| crystal | symmetry | method | ħω_p (intraband, unscreened) [eV] | minimum unscreened plasma energy over polarizations [eV] | energy of the lowest-lying plasmon [eV] | −Re(ε)/Im(ε) at a wavelength of 633 nm | α_s (opaque sample) [%] | VLT (10 nm film) [%] |
|---|---|---|---|---|---|---|---|---|
| RhSb5Ti10 | I422 | r²SCAN | 2.00 | 1.28 | 17.74 | 0.02 | 45 | 34 |